Simulation summary

- K2Cd(SeO4)2·2H2O (P-1): r2SCAN shifted to the HSE06 gap n(589 nm) at 16° from the b axis 1.63, refractive index (589 nm, 29° from c) 1.64, RI at 589 nm (vibration direction 30° from a) 1.65
- Ag2AuGaF6 (C2/m): r2SCAN shifted to the HSE06 gap refractive index at 589 nm normal to the bc plane 1.81, n (E ∥ b, λ = 589 nm) 1.87, refractive index nc at 589 nm 2.14